Computed values

rev-vdW-DF2 run on GeY2Sb2Te7 in P3m1, +3% biaxial strain in the (0001) plane, other dimensions held finished: mean distance to the nearest neighbour = 3.046 Å, shortest distance from Y to its first shell of neighbours = 3.025 Å, longest distance from Y to its first shell of neighbours = 3.199 Å
PBE+D3(BJ) run on SSe₇W₄ in Pm, monoclinic, (001) biaxial strain, ε_∥ = +1%, ε_⊥ = 0 finished: mean distance to the nearest neighbour = 2.510 Å, shortest distance from W to its first shell of neighbours = 2.417 Å, longest distance from W to its first shell of neighbours = 2.551 Å
DFT (PBEsol) run on CoPb in Pm3̄m, cubic, constrained to the CoSn lattice finished: mean distance to the nearest neighbour = 2.687 Å, mean distance from the Pb site to its 8 nearest neighbours = 2.687 Å
DFT (PBEsol) run on InN₄Sc₂Y in R3̄m, rhombohedral, uniaxial [0001] strain of -3.6%, laterally clamped finished: mean distance to the nearest neighbour = 2.258 Å, shortest distance from Y to its first shell of neighbours = 2.345 Å, longest distance from Y to its first shell of neighbours = 2.345 Å
DFT (PBE) run on HfNb4C5 in R-3m, +2.4% biaxial strain in the (0001) plane, other dimensions held finished: mean distance to the nearest neighbour = 2.283 Å, shortest distance from Nb to its first shell of neighbours = 2.262 Å, longest distance from Nb to its first shell of neighbours = 2.304 Å
DFT (PBEsol) run on Si₄TaTi₃ in Pmmm, orthorhombic, uniaxial [001] strain of -3%, laterally clamped finished: mean distance to the nearest neighbour = 2.540 Å, shortest distance from Si to its first shell of neighbours = 2.519 Å, longest distance from Si to its first shell of neighbours = 2.862 Å
DFT (PBEsol) run on CN₃Nb₃Zr in Pm, monoclinic, (001) biaxial strain, ε_∥ = +2.4%, ε_⊥ = 0 finished: mean distance to the nearest neighbour = 2.225 Å, shortest distance from Zr to its first shell of neighbours = 2.278 Å, longest distance from Zr to its first shell of neighbours = 2.324 Å
DFT (PBEsol) run on rutile SnO2 in P42/mnm, +3% uniaxial strain along [001], other dimensions held finished: mean distance to the nearest neighbour = 2.073 Å, shortest distance from Sn to its first shell of neighbours = 2.073 Å, longest distance from Sn to its first shell of neighbours = 2.103 Å
PBE+D3(BJ) run on Se in P3₁21, trigonal, (0001) biaxial strain, ε_∥ = -2.25%, ε_⊥ = 0 finished: mean distance to the nearest neighbour = 2.450 Å, shortest distance from Se to its first shell of neighbours = 2.450 Å, longest distance from Se to its first shell of neighbours = 2.450 Å
DFT (PBE) run on GeO₈Zr₃ in I4/mmm, tetragonal, constrained to the NbZr₃O₈ lattice finished: mean distance to the nearest neighbour = 2.173 Å, mean distance from the Ge site to its 8 nearest neighbours = 2.157 Å
DFT (PBEsol) run on YGa2AlN4 in Pm, +1.6% uniaxial strain along [100], other dimensions held finished: mean distance to the nearest neighbour = 1.952 Å, shortest distance from N to its first shell of neighbours = 1.847 Å, longest distance from N to its first shell of neighbours = 2.290 Å
DFT (r2SCAN) run on AgI in Cmcm, orthorhombic, constrained to the InI lattice finished: mean distance to the nearest neighbour = 2.762 Å, mean distance from the Ag site to its 7 nearest neighbours = 3.569 Å
DFT (PBEsol) run on S₃Sb₂, 2D form, +1% equibiaxial in-plane strain finished: mean distance to the nearest neighbour = 2.704 Å, height between the outermost atoms = 6.394 Å, shortest distance from Sb to its first shell of neighbours = 2.662 Å, longest distance from Sb to its first shell of neighbours = 2.871 Å
DFT (PBE) run on Se₂Ta, 2D form, constrained to the VSe₂ lattice finished: mean distance to the nearest neighbour = 2.590 Å, height between the outermost atoms = 3.452 Å, mean distance from the Ta site to its 6 nearest neighbours = 2.590 Å
rev-vdW-DF2 run on GeSSeSn in Pm, monoclinic, (001) biaxial strain, ε_∥ = +2%, ε_⊥ = 0 finished: mean distance to the nearest neighbour = 2.586 Å, shortest distance from Se to its first shell of neighbours = 2.583 Å, longest distance from Se to its first shell of neighbours = 2.825 Å
r²SCAN+D3(BJ) run on HNaO₅Zr₂ in Cm, monoclinic, constrained to the NaHTi₂O₅ lattice finished: mean distance to the nearest neighbour = 1.742 Å, mean distance from the Zr site to its 4 nearest neighbours = 1.961 Å